Within TM, Ag$_{6}$ZnSn$_{2}$ (Immm, No. 71) is found to have a density of states within about 0.2 eV of the Fermi energy of 0.327 states/eV per atom.

Within r²SCAN+rVV10, the (001) surface of MgScNi (Cmcm) (3.8 Å film) is found to have a density of states within about 0.2 eV of the Fermi energy of 0.844 states/eV per atom.